DFT results

* amorphous In-Ga oxide (In:Ga = 3:1), In atom (bonded to 6 O; 3.78 Å from the defect) at an O vacancy holding one H (charge -1; as H on metal; the missing O was bonded to 3 In and 1 Ga; nearest metals In at 2.0 Å, Ga at 2.1 Å, In at 2.5 Å, In at 3.3 Å and In at 3.6 Å): r²SCAN (remark: such values missed their lab check, which had only other elements; a learned potential made the glass; it may ionize in a larger cell; metals trap two of the electrons, and in HSE06 such forms are almost never as stable as charge +1; includes a lasting rearrangement of the glass) quadrupole coupling C_Q of ¹¹⁵In 75 MHz, field-gradient asymmetry η 0.74
* slab model of the orthorhombic Pca21 HfO2 (011) surface (free-standing, 8 cation layers), polar c direction, ε_∥ = +1.5% (biaxial), both faces bare: LDA on r2SCAN+rVV10 geometries (remark: not checked against measurements; it may have no barrier to the lower form; only metastable) vacuum level at the polarization's positive face minus that at its negative face -1.55 eV
* amorphous InGaZnO4 of low density (5.53 g/cm³), In atom (neighbours O at 2.12, 2.15, 2.26 and 2.28 Å; H at 1.72 Å; nearest metal Zn at 3.24 Å; 1.72 Å from the defect) at interstitial H (charge -1; as H on metal; nearest metals In at 1.7 Å, Ga at 2.9 Å, In at 2.9 Å, Ga at 3.4 Å and Ga at 3.5 Å): LAK ΔSCF on r2SCAN geometries (remark: not checked against measurements; a learned potential made the glass; usually not the lowest form at this charge; includes a lasting rearrangement of the glass; without the cell's charged background, about 0.2 eV higher per unit of positive charge) core-level In 3d binding-energy shift (relative to its element's mean in the defect-free film) -0.23 eV
* CH3C(CH2)(CH3)NH2 adsorbed on Mo(110): r2SCAN+rVV10//rev-vdW-DF2 (remark: the same calculation in rev-vdW-DF2 missed its lab check) formation energy (against CH4(g), NH3(g) and H2(g)) 1.61 eV